First-principles data

Within r2SCAN, an O atom (bonded to 1 In, 1 Ga and 1 Zn; 2.82 Å from the defect) at an O vacancy (charge 0; the missing O was bonded to 2 In and 1 Ga; nearest metals In at 1.4 Å, Ga at 1.7 Å, In at 2.2 Å, Ga at 3.7 Å and Ga at 3.7 Å) in amorphous-phase InGaZnO4 (remark: such values missed their lab check; a learned potential made the glass) is found to have a C_Q(¹⁷O) of 5.25 MHz and an electric-field-gradient (EFG) asymmetry η of 0.24.